DFT results

At the PBEsol level, CsRbHgGeSe4 (I-4) (remark: doubtful: the cell and its end members may not have kept one structure) shows an energy relative to the composition-weighted average of Rb2HgGeSe4 and Cs2HgGeSe4 in their I-4 forms of 9.497 meV per atom.